According to r2SCAN, NaZnP [P4/nmm, no. 129] has a D$_{calc}$ of 3.57 g cm⁻³ and a ΔE vs. competing phases of 21 meV/atom.

At the r²SCAN+rVV10 level, Rb$_4$Cu$_4$Br$_7$Cl$_4$ [P4/mmm, no. 123] shows a D$_{calc}$ of 4.31 g cm⁻³, a ΔE vs. competing phases of 25 meV/atom, an E$_{coh}$ of 3.08 eV/atom and a density of states at the Fermi energy of 0.24 per eV per atom.

At the r2SCAN level, Ba$_2$PdH$_6$ [Cmce, no. 64] shows a D$_{calc}$ of 4.96 g cm⁻³, a ΔE vs. competing phases of -53 meV/atom and an E$_{coh}$ of 3.04 eV/atom.

At the r2SCAN level, TlBeCl3 [Pnma] shows a D$_{calc}$ of 4.18 g cm⁻³, a ΔE vs. competing phases of 58 meV/atom and an E$_{coh}$ of 3.40 eV/atom.

According to r2SCAN, NaAgH2 [C2/c] has a D$_{calc}$ of 3.51 g cm⁻³, a ΔE vs. competing phases of 147 meV/atom and an E$_{coh}$ of 2.15 eV/atom.

Experiment gives LiAlO2 (P41212) a density of 2.55 g/cm³ (γ). According to PBE, gamma-lithium metaaluminate has a D$_{calc}$ of 2.55 g cm⁻³, a ΔE vs. competing phases of -88 meV/atom and an E$_{coh}$ of 5.54 eV/atom.

At the r²SCAN+rVV10 level, NaPtSb [P63/mmc] shows a D$_{calc}$ of 9.82 g cm⁻³, a ΔE vs. competing phases of 84 meV/atom, an E$_{coh}$ of 3.82 eV/atom and a density of states at the Fermi energy of 0.35 per eV per atom.

At the r2SCAN level, Ta2VWN6 [Pmm2] shows a D$_{calc}$ of 11.65 g cm⁻³, a ΔE vs. competing phases of 193 meV/atom, an E$_{coh}$ of 6.63 eV/atom and a density of states at the Fermi energy of 0.15 per eV per atom.

According to r²SCAN+rVV10, Th$_2$SnS$_5$ [Pbam, no. 55] has a D$_{calc}$ of 6.70 g cm⁻³, a ΔE vs. competing phases of 150 meV/atom, an E$_{coh}$ of 5.67 eV/atom and a density of states at the Fermi energy of 0.24 per eV per atom.

According to PBE, Li$_4$CaTe$_3$ [R$\bar{3}$m, no. 166] has a D$_{calc}$ of 3.68 g cm⁻³ and an E$_{coh}$ of 3.15 eV/atom.

At the r2SCAN level, BaSr$_2$SnS$_4$ [P4/mmm, no. 123] shows a D$_{calc}$ of 4.09 g cm⁻³, a ΔE vs. competing phases of 83 meV/atom and an E$_{coh}$ of 4.49 eV/atom.

According to r2SCAN, LaLuO3 [Pnma] has a D$_{calc}$ of 8.21 g cm⁻³ and an E$_{coh}$ of 7.14 eV/atom.

At the PBE level, Ni$_2$B$_7$P$_{11}$ [Imm2, no. 44] shows a D$_{calc}$ of 3.56 g cm⁻³, a ΔE vs. competing phases of 32 meV/atom, an E$_{coh}$ of 4.97 eV/atom and a density of states at the Fermi energy of 0.11 per eV per atom.

At the r²SCAN+rVV10 level, BiBO$_3$ (bismuth orthoborate) [R$\bar{3}$c, no. 167] shows a D$_{calc}$ of 6.88 g cm⁻³, a ΔE vs. competing phases of 27 meV/atom and an E$_{coh}$ of 5.46 eV/atom.

At the r2SCAN level, MnCr$_2$Se$_4$ [C2/m, no. 12] shows a D$_{calc}$ of 5.50 g cm⁻³, a ΔE vs. competing phases of 27 meV/atom and an E$_{coh}$ of 3.77 eV/atom.

According to PBEsol, Ag$_3$Au$_5$Se$_4$ [P1, no. 1] has a D$_{calc}$ of 10.58 g cm⁻³.

At the r²SCAN+rVV10 level, KMg$_2$Cd$_2$P$_3$ [R$\bar{3}$m, no. 166] shows a D$_{calc}$ of 3.59 g cm⁻³ and an E$_{coh}$ of 2.79 eV/atom.

At the r²SCAN+rVV10 level, RbTiBr$_3$ [Cmcm, no. 63] shows a D$_{calc}$ of 4.15 g cm⁻³, a ΔE vs. competing phases of -42 meV/atom and an E$_{coh}$ of 3.69 eV/atom.

According to r2SCAN, ZrPt [Cm, no. 8] (NSP calculation) has a D$_{calc}$ of 12.42 g cm⁻³, an E$_{coh}$ of 6.89 eV/atom and a density of states at the Fermi energy of 0.384 per eV per atom.

According to r²SCAN+rVV10, Cs$_2$SiP$_2$ [Ibam, no. 72] has a D$_{calc}$ of 3.66 g cm⁻³, a ΔE vs. competing phases of -109 meV/atom and an E$_{coh}$ of 3.34 eV/atom.

At the PBE level, TiMnP [Pnma] shows a D$_{calc}$ of 5.78 g cm⁻³, a ΔE vs. competing phases of 8 meV/atom, an E$_{coh}$ of 5.25 eV/atom and a density of states at the Fermi energy of 0.53 per eV per atom.

Experiment gives NaCrS2 (R-3m) a density of 3.3 g/cm³ (caswellsilverite, calculated from cell, X-ray). According to PBE, O3-type NaCrS2 [R-3m] has a D$_{calc}$ of 3.21 g cm⁻³ and an E$_{coh}$ of 3.79 eV/atom.

At the r2SCAN level, CsLiCd$_3$Te$_4$ [R3m, no. 160] shows a D$_{calc}$ of 5.14 g cm⁻³ and a ΔE vs. competing phases of 42 meV/atom.

At the r²SCAN+rVV10 level, ordered Ba$_{0.5}$Sr$_{0.5}$HfO$_3$ [Imm2, no. 44] shows a D$_{calc}$ of 8.03 g cm⁻³, a ΔE vs. competing phases of 14 meV/atom and an E$_{coh}$ of 7.18 eV/atom.

According to rev-vdW-DF2, PdI2Br2 [Cmmm, no. 65] has a D$_{calc}$ of 5.58 g cm⁻³ and a density of states at the Fermi energy of 0.80 per eV per atom.

At the r2SCAN level, Mn6Fe3Sb8 [C2] shows a D$_{calc}$ of 7.17 g cm⁻³, a ΔE vs. competing phases of 84 meV/atom, an E$_{coh}$ of 3.24 eV/atom and a density of states at the Fermi energy of 0.53 per eV per atom.

According to r2SCAN, Be$_2$NbN$_3$ [P6$_1$22, no. 178] has a D$_{calc}$ of 4.42 g cm⁻³, a ΔE vs. competing phases of 29 meV/atom and an E$_{coh}$ of 5.86 eV/atom.

At the PBEsol level, PbB$_2$O$_3$F$_2$ [Iba2, no. 45] shows a D$_{calc}$ of 6.04 g cm⁻³.

At the r2SCAN level, TlLaOSe [P$\bar{3}$m1, no. 164] shows a D$_{calc}$ of 7.08 g cm⁻³, a ΔE vs. competing phases of 11 meV/atom and an E$_{coh}$ of 5.13 eV/atom.

At the PBE level, CsCl-type TmAu [Pm$\bar{3}$m, no. 221] shows a D$_{calc}$ of 13.56 g cm⁻³, a ΔE vs. competing phases of 16 meV/atom and a density of states at the Fermi energy of 0.48 per eV per atom.

As measured, Si (Cmcm) has a density of 2.163 g/cm³ (Si24). At the LAK level, open-framework silicon (Si24) shows a D$_{calc}$ of 2.13 g cm⁻³ and a ΔE vs. competing phases of 123 meV/atom.

At the r2SCAN level, Li$_2$Ag$_2$SnTe$_4$ [Ccce, no. 68] shows a D$_{calc}$ of 5.18 g cm⁻³, a ΔE vs. competing phases of 35 meV/atom and an E$_{coh}$ of 2.83 eV/atom.